First-principles data

tetragonal Zn4SSePoTe [I-4, No. 82] by HSE (remark: doubtful: it includes the strain energy of another functional's geometry) → energy of mixing from Zn4SSeTe2 and Zn4SSePo2 in the I-42m structure 1.270 meV/atom